Computed values

Task: estimate the TPSSh result for Ba₂GeSiSr₂ (No. 115) (remark: doubtful: it includes the strain energy of another functional's geometry).
Answer: mixing enthalpy with respect to F-43m BaSrSi and F-43m BaSrGe -0.076 meV atom⁻¹